Simulation summary

| formula | symmetry | case | method | remark | E_form [eV] |
|---|---|---|---|---|---|
| La₂Pt₃InGe₄ | P4̄m2 | neutral La-on-Pt antisite defect (4-fold site), 30-site supercell, all Δμ = 0 relative to the elemental phases | HSE06 hybrid DFT | doubtful: it includes the strain energy of another functional's geometry | 2.44 |
| pyrite-type PdN2 | Pa-3 | neutral H interstitial, 48-atom cell, Pd-rich | MACE-MPA-0+D3(BJ) (machine-learned potential) | - | 0.39 |
| La₃PdAl₃Si₂ | P31m | neutral N at an interstitial site, 27-site supercell, all Δμ = 0 relative to the elemental phases | HSE06 hybrid DFT | doubtful: it includes the strain energy of another functional's geometry | -1.42 |
| Au₂AgZn | P4/mmm | neutral Au-on-Zn antisite defect, 32-site supercell, all Δμ = 0 relative to the elemental phases | r2SCAN+SOC | doubtful: it includes the strain energy of another functional's geometry | 0.64 |